{"compound": "yttrium copper indium selenide Y2CuInSe4", "space_group": "Cmcm, no. 63", "method": "r2SCAN+rVV10", "mean Bader charge (Y) [e]": 1.94, "mean Bader charge (Cu) [e]": 0.32, "mean Bader charge (In) [e]": 0.69, "mean Bader charge (Se) [e]": -1.22}
{"compound": "Ca8Pt2In", "space_group": "C2/m", "method": "DFT (r2SCAN)", "mean Bader charge (Ca) [e]": 1.18, "mean Bader charge (Pt) [e]": -3.29, "mean Bader charge (In) [e]": -2.87}
{"compound": "Zr6Zn23As", "space_group": "Fm-3m", "method": "DFT (r2SCAN)", "mean Bader charge (Zr) [e]": 1.44, "mean Bader charge (Zn) [e]": -0.30, "mean Bader charge (As) [e]": -1.76}
{"compound": "intermetallic Nb6V2W", "space_group": "P-1, no. 2", "method": "DFT (r2SCAN)", "mean Bader charge (Nb) [e]": 0.06, "mean Bader charge (V) [e]": 0.19, "mean Bader charge (W) [e]": -0.77}